compound & case & functional & remark & binding energy E$_b$ of the rhodium 3d5/2 level with respect to the Fermi energy after calibration to one experimental line [eV] & binding energy offset of the rhodium 3d5/2 photoemission peak from the substrate's own peak [eV] \\
\hline
bare Rh(111) slab & surface Rh atom (bonded to 9 Rh, and to Zn of the adsorbate; level with the adsorbate-free surface's top heavy atom; one of 3 alike) beside reacted ZnMe2 (split into CH3Zn (on Rh) and CH3 (on Rh)), at a coverage of 1.01/nm² & RPBE ΔSCF on r²SCAN+rVV10 geometries & its lab check passed, but had no case like this; other products may be lower & 306.80 & -0.42 \\